DFT results

SrCd<sub>2</sub>N<sub>2</sub> (P-3m1, No. 164) by DFT (r2SCAN) => E<sub>f</sub> -0.1 eV/atom
Zr<sub>2</sub>WSi<sub>2</sub> (P4/mbm, No. 127) by vdW-DF-cx => E<sub>f</sub> -0.8 eV/atom
CuCd<sub>2</sub>GaS<sub>4</sub> (I-4, No. 82) by DFT-PBEsol => E<sub>f</sub> -0.6 eV/atom
Ti6PdCd (Pm-3) by rVV10 => E<sub>f</sub> -0.1 eV/atom
CMoN3Ti3 (R3m) by DFT (LDA) (remark: doubtful: it includes the strain energy of another functional's geometry) => E<sub>f</sub> -1.6 eV/atom
pilsenite (Bi<sub>4</sub>Te<sub>3</sub>) (R-3m, No. 166) by DFT (r2SCAN) => E<sub>f</sub> -0.2 eV/atom
TiSnO<sub>4</sub> (I-4m2, No. 119) by DFT (r2SCAN) => E<sub>f</sub> -2.5 eV/atom
Ti<sub>2</sub>MoNi (P4/mmm, No. 123) by OFR2 => E<sub>f</sub> -0.3 eV/atom
Ti<sub>2</sub>VC<sub>2</sub>Si (P-6m2, No. 187) by r²SCAN+D3(BJ)-ATM => E<sub>f</sub> -0.9 eV/atom
BaMg<sub>2</sub>O<sub>3</sub> (Immm, No. 71) by hybrid DFT (HSE06) => E<sub>f</sub> -2.7 eV/atom
Sn<sub>2</sub>SiGeSe<sub>8</sub> (P-1, No. 2) by rVV10 (remark: doubtful: it relaxed to a cell whose proportions differ from the given one's by over 8%) => E<sub>f</sub> -0.2 eV/atom
Hf<sub>4</sub>AlN<sub>2</sub>Te (P-6m2, No. 187) by DFT (r2SCAN) => E<sub>f</sub> -1.1 eV/atom
W<sub>4</sub>C<sub>3</sub> (R3m, No. 160) by DFT (LDA) (remark: doubtful: it includes the strain energy of another functional's geometry) => E<sub>f</sub> 0.1 eV/atom
SrCa<sub>2</sub>O<sub>3</sub> (P-3m1, No. 164) by r²SCAN+rVV10 => E<sub>f</sub> -3.2 eV/atom
Sn2Se5 (C2/m) by DFT (LDA) (remark: doubtful: it includes the strain energy of another functional's geometry) => E<sub>f</sub> -0.1 eV/atom
NbIr<sub>2</sub>Cu (P4/mmm, No. 123) by PET-OMat-S (machine-learned potential) => E<sub>f</sub> -0.3 eV/atom